DFT results

Compound, Space group, Method, Remark, Mixing energy relative to SrO and SrSe in the Fm-3m structure [meV/atom]
Sr4SeO3, Pm-3m, PBEsol, doubtful: the cell and its end members may not have kept one structure, 330.3